Within PBEsol, NbPtNi2Al4 (space group R3m) is found to have a cell volume per atom of 13.7 Å³/atom.